Computed values

amorphous In-Zn oxide (In:Zn = 5:1), O atom (bonded to 3 In and 1 Zn; 3.64 Å from the defect) at interstitial H (charge +1; as a hydroxyl; nearest metals Zn at 2.3 Å, In at 2.4 Å, In at 2.4 Å, In at 2.6 Å and In at 3.7 Å)
functional: DFT-r2SCAN
remark: not checked against measurements; a learned potential made the glass; without the cell's charged background, about 0.2 eV higher per unit of positive charge; with the core hole its sign may differ
initial-state O 1s binding-energy shift (relative to its element's mean in the defect-free film): 0.38 eV
initial-state O 1s binding-energy shift (relative to the same atom without the defect): 0.04 eV

amorphous phase of In-Ga-Zn-O with 5:1:6 cation stoichiometry, O atom (bonded to 1 In and 3 Zn; 3.11 Å from the defect) at an O vacancy (charge +2; the missing O was bonded to 1 In, 1 Ga and 2 Zn; nearest metals Zn at 1.9 Å, Zn at 2.2 Å, Ga at 2.4 Å, In at 2.6 Å and Zn at 3.1 Å)
functional: DFT-r2SCAN
remark: not checked against measurements; a learned potential made the glass; without the cell's charged background, about 0.2 eV higher per unit of positive charge; with the core hole its sign may differ
initial-state O 1s binding-energy shift (relative to its element's mean in the defect-free film): 0.37 eV
initial-state O 1s binding-energy shift (relative to the same atom without the defect): 0.00 eV

In-Ga-O in the amorphous phase (In:Ga at. ratio 1:1), O atom (bonded to 2 In and 1 Ga; 3.75 Å from the defect) at an O vacancy (charge +2; the missing O was bonded to 3 In and 1 Ga; nearest metals In at 2.1 Å, Ga at 2.2 Å, In at 2.3 Å, In at 2.6 Å and Ga at 3.4 Å)
functional: DFT-r2SCAN
remark: not checked against measurements; a learned potential made the glass; without the cell's charged background, about 0.2 eV higher per unit of positive charge; with the core hole its sign may differ
initial-state O 1s binding-energy shift (relative to its element's mean in the defect-free film): -0.20 eV
initial-state O 1s binding-energy shift (relative to the same atom without the defect): 0.04 eV

In-Ga-O in the amorphous phase (In:Ga at. ratio 1:2), O atom (neighbours Ga at 1.87 Å (which has 4 O), In at 2.11 Å (5 O), In at 2.19 Å (6 O); 2.53 Å from the defect) at an O vacancy (charge +2; the missing O was bonded to 3 Ga; nearest metals Ga at 1.9 Å, Ga at 2.2 Å, Ga at 2.6 Å, In at 2.8 Å and Ga at 3.1 Å)
functional: DFT-r2SCAN
remark: not checked against measurements; a learned potential made the glass; includes a lasting rearrangement of the glass; without the cell's charged background, about 0.2 eV higher per unit of positive charge; with the core hole its sign may differ
initial-state O 1s binding-energy shift (relative to its element's mean in the defect-free film): 0.40 eV
initial-state O 1s binding-energy shift (relative to the same atom without the defect): 0.54 eV

a-InGaZnO4 (cooling rate 3 K/ps), O atom (bonded to 1 In and 3 Zn; 3.67 Å from the defect) at an O vacancy (charge +2; the missing O was bonded to 2 Ga and 2 Zn; nearest metals Ga at 2.1 Å, Zn at 2.2 Å, Zn at 2.3 Å, Ga at 2.4 Å and In at 3.4 Å)
functional: DFT-r2SCAN
remark: not checked against measurements; a learned potential made the glass; without the cell's charged background, about 0.2 eV higher per unit of positive charge; with the core hole its sign may differ
initial-state O 1s binding-energy shift (relative to its element's mean in the defect-free film): -0.23 eV
initial-state O 1s binding-energy shift (relative to the same atom without the defect): 0.23 eV

amorphous phase of In-Ga-Zn-O with 3:1:1 cation stoichiometry, O atom (bonded to 2 In and 2 Zn; 3.28 Å from the defect) at interstitial H (charge -1; as a hydroxyl; nearest metals Ga at 2.5 Å, In at 2.6 Å, In at 2.7 Å, Zn at 2.8 Å and In at 2.8 Å)
functional: DFT-r2SCAN
remark: not checked against measurements; a learned potential made the glass; it may ionize in a larger cell; metals trap two of the electrons, and in HSE06 such forms are almost never as stable as charge +1; without the cell's charged background, about 0.2 eV higher per unit of positive charge; with the core hole its sign may differ
initial-state O 1s binding-energy shift (relative to its element's mean in the defect-free film): 0.06 eV
initial-state O 1s binding-energy shift (relative to the same atom without the defect): 0.20 eV

amorphous Ga-Zn oxide (Ga:Zn = 1:1), O atom (bonded to 2 Ga and 1 Zn; 3.15 Å from the defect) at an O vacancy (charge 0; the missing O was bonded to 2 Ga and 1 Zn; nearest metals Ga at 1.5 Å, Ga at 1.7 Å, Zn at 2.5 Å, Ga at 3.5 Å and Ga at 3.8 Å)
functional: DFT-r2SCAN
remark: not checked against measurements; a learned potential made the glass; with the core hole its sign may differ
initial-state O 1s binding-energy shift (relative to its element's mean in the defect-free film): 0.64 eV
initial-state O 1s binding-energy shift (relative to the same atom without the defect): 0.38 eV

amorphous phase of In-Ga-Zn-O with 2:1:2 cation stoichiometry, O atom (neighbours Ga at 1.87 Å (which has 4 O), Zn at 2.01 Å (5 O), In at 2.16 Å (5 O); 2.61 Å from the defect) at interstitial H (charge -1; as H on metal; nearest metals Zn at 1.6 Å, Ga at 1.8 Å, In at 2.8 Å, In at 3.1 Å and In at 3.3 Å)
functional: DFT-r2SCAN
remark: not checked against measurements; a learned potential made the glass; usually not the lowest form at this charge; without the cell's charged background, about 0.2 eV higher per unit of positive charge; with the core hole its sign may differ
initial-state O 1s binding-energy shift (relative to its element's mean in the defect-free film): -0.75 eV
initial-state O 1s binding-energy shift (relative to the same atom without the defect): -0.88 eV

In-Ga-O in the amorphous phase (In:Ga at. ratio 3:1), O atom (bonded to 3 In; 2.84 Å from the defect) at an O vacancy holding one H (charge -1; as H on metal; the missing O was bonded to 3 In and 1 Ga; nearest metals In at 2.1 Å, In at 2.2 Å, Ga at 2.5 Å, In at 2.7 Å and In at 3.6 Å)
functional: DFT-r2SCAN
remark: not checked against measurements; a learned potential made the glass; it may ionize in a larger cell; metals trap two of the electrons, and in HSE06 such forms are almost never as stable as charge +1; without the cell's charged background, about 0.2 eV higher per unit of positive charge; with the core hole its sign may differ
initial-state O 1s binding-energy shift (relative to its element's mean in the defect-free film): -0.32 eV
initial-state O 1s binding-energy shift (relative to the same atom without the defect): -0.08 eV

In-Zn-O in the amorphous phase (In:Zn at. ratio 1:5), O atom (bonded to 1 In and 2 Zn; 2.93 Å from the defect) at interstitial H (charge -1; as H on metal; nearest metals Zn at 1.7 Å, Zn at 1.7 Å, Zn at 2.1 Å, Zn at 2.6 Å and In at 3.1 Å)
functional: DFT-r2SCAN
remark: not checked against measurements; a learned potential made the glass; usually not the lowest form at this charge; without the cell's charged background, about 0.2 eV higher per unit of positive charge; with the core hole its sign may differ
initial-state O 1s binding-energy shift (relative to its element's mean in the defect-free film): -0.43 eV
initial-state O 1s binding-energy shift (relative to the same atom without the defect): 0.01 eV

In-Zn-O in the amorphous phase (In:Zn at. ratio 1:3), O atom (bonded to 1 In and 3 Zn; to 1 In and 2 Zn without the defect; 2.68 Å from the defect) at an O vacancy with one H 2.5 Å away (charge -1; as H on metal; the missing O was bonded to 1 In and 3 Zn; the metals nearest to the vacant site are Zn at 1.5 Å, Zn at 1.7 Å, In at 2.1 Å, Zn at 2.1 Å and Zn at 3.1 Å)
functional: DFT-r2SCAN
remark: not checked against measurements; a learned potential made the glass; it may ionize in a larger cell; metals trap two of the electrons, and in HSE06 such forms are almost never as stable as charge +1; without the cell's charged background, about 0.2 eV higher per unit of positive charge; with the core hole its sign may differ
initial-state O 1s binding-energy shift (relative to its element's mean in the defect-free film): -0.06 eV
initial-state O 1s binding-energy shift (relative to the same atom without the defect): 0.55 eV

amorphous phase of In-Ga-Zn-O with 2:1:1 cation stoichiometry, O atom (bonded to 2 In and 2 Zn; 3.11 Å from the defect) at an O vacancy with one H 2.6 Å away (charge -1; as H on metal; the missing O was bonded to 2 In and 2 Zn; the metals nearest to the vacant site are Zn at 1.6 Å, In at 1.9 Å, In at 2.1 Å, Zn at 2.5 Å and Zn at 3.5 Å)
functional: DFT-r2SCAN
remark: not checked against measurements; a learned potential made the glass; metals trap two of the electrons, and in HSE06 such forms are almost never as stable as charge +1; without the cell's charged background, about 0.2 eV higher per unit of positive charge; with the core hole its sign may differ
initial-state O 1s binding-energy shift (relative to its element's mean in the defect-free film): 0.25 eV
initial-state O 1s binding-energy shift (relative to the same atom without the defect): -0.07 eV

amorphous phase of In-Ga-Zn-O with 1:3:6 cation stoichiometry, O atom (bonded to 2 Ga and 1 Zn; 2.84 Å from the defect) at interstitial H (charge -1; as H on metal; nearest metals Zn at 1.6 Å, In at 2.2 Å, Zn at 2.6 Å, Ga at 2.7 Å and Ga at 3.1 Å)
functional: DFT-r2SCAN
remark: not checked against measurements; a learned potential made the glass; usually not the lowest form at this charge; includes a lasting rearrangement of the glass; without the cell's charged background, about 0.2 eV higher per unit of positive charge; with the core hole its sign may differ
initial-state O 1s binding-energy shift (relative to its element's mean in the defect-free film): 0.09 eV
initial-state O 1s binding-energy shift (relative to the same atom without the defect): -0.09 eV

Ga-Zn-O in the amorphous phase (Ga:Zn at. ratio 2:1), O atom (bonded to 2 Ga and 1 Zn; to 2 Ga and 2 Zn without the defect; 3.05 Å from the defect) at an O vacancy (charge 0; the missing O was bonded to 2 Ga and 2 Zn; nearest metals Ga at 1.6 Å, Ga at 1.8 Å, Zn at 2.5 Å, Zn at 2.6 Å and Zn at 2.8 Å)
functional: DFT-r2SCAN
remark: not checked against measurements; a learned potential made the glass; with the core hole its sign may differ
initial-state O 1s binding-energy shift (relative to its element's mean in the defect-free film): -0.46 eV
initial-state O 1s binding-energy shift (relative to the same atom without the defect): -0.24 eV

In-Ga-O in the amorphous phase (In:Ga at. ratio 1:5), O atom (bonded to 1 In and 2 Ga; 2.52 Å from the defect) at interstitial H (charge -1; as H on metal; nearest metals In at 1.7 Å, Ga at 2.3 Å, Ga at 2.7 Å, Ga at 2.9 Å and Ga at 3.0 Å)
functional: DFT-r2SCAN
remark: not checked against measurements; a learned potential made the glass; usually not the lowest form at this charge; includes a lasting rearrangement of the glass; without the cell's charged background, about 0.2 eV higher per unit of positive charge; with the core hole its sign may differ
initial-state O 1s binding-energy shift (relative to its element's mean in the defect-free film): -0.56 eV
initial-state O 1s binding-energy shift (relative to the same atom without the defect): -0.28 eV

amorphous Ga2O3, O atom (of a hydroxyl; neighbours Ga at 1.89 Å (which has 5 O), Ga at 1.99 Å (4 O); H at 0.987 Å; 0.99 Å from the defect) at interstitial H (charge -1; as a hydroxyl; nearest metals Ga at 2.4 Å, Ga at 2.5 Å, Ga at 2.7 Å, Ga at 2.7 Å and Ga at 2.8 Å)
functional: DFT-r2SCAN
remark: not checked against measurements; a learned potential made the glass; metals trap two of the electrons; without the cell's charged background, about 0.2 eV higher per unit of positive charge; with the core hole its sign may differ
initial-state O 1s binding-energy shift (relative to its element's mean in the defect-free film): 0.15 eV
initial-state O 1s binding-energy shift (relative to the same atom without the defect): -0.30 eV

amorphous phase of In-Ga-Zn-O with 1:1:2 cation stoichiometry, O atom (bonded to 2 In and 1 Ga; 3.21 Å from the defect) at an O vacancy with one H 4.3 Å away (charge -1; as H on metal; the missing O was bonded to 2 In and 2 Zn; the metals nearest to the vacant site are In at 1.7 Å, Zn at 1.9 Å, Zn at 2.0 Å, Zn at 2.6 Å and Zn at 3.3 Å)
functional: DFT-r2SCAN
remark: not checked against measurements; a learned potential made the glass; it may ionize in a larger cell; metals trap two of the electrons, and in HSE06 such forms are almost never as stable as charge +1; includes a lasting rearrangement of the glass; without the cell's charged background, about 0.2 eV higher per unit of positive charge; with the core hole its sign may differ
initial-state O 1s binding-energy shift (relative to its element's mean in the defect-free film): 0.15 eV
initial-state O 1s binding-energy shift (relative to the same atom without the defect): -0.03 eV

amorphous In2O3, O atom (bonded to 3 In; 3.65 Å from the defect) at an O vacancy (charge +2; the missing O was bonded to 4 In; nearest metals In at 2.3 Å, In at 2.5 Å, In at 2.5 Å, In at 2.7 Å and In at 3.7 Å)
functional: DFT-r2SCAN
remark: not checked against measurements; a learned potential made the glass; without the cell's charged background, about 0.2 eV higher per unit of positive charge; with the core hole its sign may differ
initial-state O 1s binding-energy shift (relative to its element's mean in the defect-free film): -0.11 eV
initial-state O 1s binding-energy shift (relative to the same atom without the defect): -0.07 eV

amorphous In-Zn oxide (In:Zn = 2:1), O atom (bonded to 3 In and 1 Zn; 3.09 Å from the defect) at an O vacancy (charge +2; the missing O was bonded to 3 In; nearest metals In at 2.4 Å, In at 2.5 Å, Zn at 2.8 Å, In at 3.2 Å and In at 3.4 Å)
functional: DFT-r2SCAN
remark: not checked against measurements; a learned potential made the glass; without the cell's charged background, about 0.2 eV higher per unit of positive charge; with the core hole its sign may differ
initial-state O 1s binding-energy shift (relative to its element's mean in the defect-free film): 0.61 eV
initial-state O 1s binding-energy shift (relative to the same atom without the defect): 0.19 eV

amorphous phase of In-Ga-Zn-O with 2:3:1 cation stoichiometry, O atom (bonded to 1 Ga and 2 Zn; 2.67 Å from the defect) at an O vacancy holding two H (charge 0; as two H on metals; the missing O was bonded to 2 In and 1 Ga; nearest metals Ga at 1.8 Å, In at 2.1 Å, In at 2.5 Å, Ga at 3.0 Å and Zn at 3.0 Å)
functional: DFT-r2SCAN
remark: not checked against measurements; a learned potential made the glass; with the core hole its sign may differ
initial-state O 1s binding-energy shift (relative to its element's mean in the defect-free film): -0.18 eV
initial-state O 1s binding-energy shift (relative to the same atom without the defect): -0.12 eV

Ga-Zn-O in the amorphous phase (Ga:Zn at. ratio 5:1), O atom (of a hydroxyl; neighbours Ga at 1.87 Å (which has 4 O), Ga at 2.19 Å (5 O); H at 0.972 Å; 0.97 Å from the defect) at interstitial H (charge +1; as a hydroxyl; nearest metals Ga at 2.3 Å, Ga at 2.8 Å, Ga at 2.9 Å, Zn at 2.9 Å and Ga at 3.1 Å)
functional: DFT-r2SCAN
remark: not checked against measurements; a learned potential made the glass; without the cell's charged background, about 0.2 eV higher per unit of positive charge; with the core hole its sign may differ
initial-state O 1s binding-energy shift (relative to its element's mean in the defect-free film): 0.79 eV
initial-state O 1s binding-energy shift (relative to the same atom without the defect): 0.83 eV

amorphous phase of In-Ga-Zn-O with 4:1:1 cation stoichiometry, O atom (neighbours In at 2.10 Å (which has 6 O), In at 2.22 Å (6 O), In at 2.24 Å (6 O), In at 2.30 Å (5 O); 2.74 Å from the defect) at an O vacancy holding one H (charge -1; as H on metal; the missing O was bonded to 4 In; nearest metals In at 1.9 Å, In at 1.9 Å, In at 2.2 Å, In at 2.7 Å and In at 3.9 Å)
functional: DFT-r2SCAN
remark: not checked against measurements; a learned potential made the glass; it may ionize in a larger cell; metals trap two of the electrons, and in HSE06 such forms are almost never as stable as charge +1; without the cell's charged background, about 0.2 eV higher per unit of positive charge; with the core hole its sign may differ
initial-state O 1s binding-energy shift (relative to its element's mean in the defect-free film): -0.11 eV
initial-state O 1s binding-energy shift (relative to the same atom without the defect): -0.32 eV

Ga-Zn-O in the amorphous phase (Ga:Zn at. ratio 1:5), O atom (bonded to 2 Ga and 1 Zn; 2.91 Å from the defect) at an O vacancy (charge 0; the missing O was bonded to 1 Ga and 2 Zn; nearest metals Ga at 1.5 Å, Zn at 1.5 Å, Zn at 1.8 Å, Ga at 3.1 Å and Zn at 3.2 Å)
functional: DFT-r2SCAN
remark: not checked against measurements; a learned potential made the glass; with the core hole its sign may differ
initial-state O 1s binding-energy shift (relative to its element's mean in the defect-free film): 0.08 eV
initial-state O 1s binding-energy shift (relative to the same atom without the defect): -0.15 eV

amorphous phase of In-Ga-Zn-O with 3:2:1 cation stoichiometry, O atom (bonded to 3 In and 1 Ga; 3.61 Å from the defect) at an O vacancy holding one H (charge -1; as H on metal; the missing O was bonded to 2 In and 1 Ga; nearest metals Ga at 1.7 Å, In at 1.8 Å, In at 2.2 Å, Ga at 3.1 Å and Ga at 3.4 Å)
functional: DFT-r2SCAN
remark: not checked against measurements; a learned potential made the glass; it may ionize in a larger cell; metals trap two of the electrons, and in HSE06 such forms are almost never as stable as charge +1; without the cell's charged background, about 0.2 eV higher per unit of positive charge; with the core hole its sign may differ
initial-state O 1s binding-energy shift (relative to its element's mean in the defect-free film): -0.19 eV
initial-state O 1s binding-energy shift (relative to the same atom without the defect): 0.08 eV

amorphous phase of In-Ga-Zn-O with 1:4:1 cation stoichiometry, O atom (bonded to 2 In and 1 Ga; 3.32 Å from the defect) at an O vacancy (charge 0; the missing O was bonded to 1 In and 2 Ga; nearest metals In at 1.2 Å, Ga at 1.6 Å, Ga at 3.2 Å, Ga at 3.3 Å and Ga at 3.4 Å)
functional: DFT-r2SCAN
remark: not checked against measurements; a learned potential made the glass; includes a lasting rearrangement of the glass; with the core hole its sign may differ
initial-state O 1s binding-energy shift (relative to its element's mean in the defect-free film): -0.12 eV
initial-state O 1s binding-energy shift (relative to the same atom without the defect): 0.01 eV

In-Ga-O in the amorphous phase (In:Ga at. ratio 2:1), O atom (bonded to 1 In and 2 Ga; 3.68 Å from the defect) at interstitial H (charge -1; as a hydroxyl; nearest metals In at 2.8 Å, In at 2.8 Å, In at 3.0 Å, In at 3.0 Å and In at 3.2 Å)
functional: DFT-r2SCAN
remark: not checked against measurements; a learned potential made the glass; metals trap two of the electrons, and in HSE06 such forms are almost never as stable as charge +1; includes a lasting rearrangement of the glass; without the cell's charged background, about 0.2 eV higher per unit of positive charge; with the core hole its sign may differ
initial-state O 1s binding-energy shift (relative to its element's mean in the defect-free film): 0.56 eV
initial-state O 1s binding-energy shift (relative to the same atom without the defect): 0.13 eV

amorphous phase of In-Ga-Zn-O with 2:1:3 cation stoichiometry, O atom (bonded to 3 In and 2 Zn; 2.65 Å from the defect) at an O vacancy holding one H (charge -1; as H on metal; the missing O was bonded to 1 In and 3 Zn; nearest metals In at 1.6 Å, Zn at 2.0 Å, Zn at 2.0 Å, Zn at 2.2 Å and Zn at 3.1 Å)
functional: DFT-r2SCAN
remark: not checked against measurements; a learned potential made the glass; it may ionize in a larger cell; metals trap two of the electrons, and in HSE06 such forms are almost never as stable as charge +1; without the cell's charged background, about 0.2 eV higher per unit of positive charge; with the core hole its sign may differ
initial-state O 1s binding-energy shift (relative to its element's mean in the defect-free film): -0.19 eV
initial-state O 1s binding-energy shift (relative to the same atom without the defect): 0.21 eV

amorphous Ga-Zn oxide (Ga:Zn = 1:2), O atom (bonded to 3 Zn; 3.93 Å from the defect) at interstitial H (charge -1; as a hydroxyl; nearest metals Zn at 2.3 Å, Zn at 2.4 Å, Zn at 2.4 Å, Zn at 2.7 Å and Ga at 2.9 Å)
functional: DFT-r2SCAN
remark: not checked against measurements; a learned potential made the glass; it may ionize in a larger cell; metals trap two of the electrons, and in HSE06 such forms are almost never as stable as charge +1; includes a lasting rearrangement of the glass; without the cell's charged background, about 0.2 eV higher per unit of positive charge; with the core hole its sign may differ
initial-state O 1s binding-energy shift (relative to its element's mean in the defect-free film): -0.22 eV
initial-state O 1s binding-energy shift (relative to the same atom without the defect): 0.37 eV

In-Zn-O in the amorphous phase (In:Zn at. ratio 1:1), O atom (bonded to 4 In; 2.84 Å from the defect) at an O vacancy holding one H (charge +1; as H on metal; the missing O was bonded to 2 In and 2 Zn; nearest metals Zn at 1.9 Å, In at 2.1 Å, Zn at 2.6 Å, In at 3.0 Å and In at 3.6 Å)
functional: DFT-r2SCAN
remark: not checked against measurements; a learned potential made the glass; without the cell's charged background, about 0.2 eV higher per unit of positive charge; with the core hole its sign may differ
initial-state O 1s binding-energy shift (relative to its element's mean in the defect-free film): 0.36 eV
initial-state O 1s binding-energy shift (relative to the same atom without the defect): 0.05 eV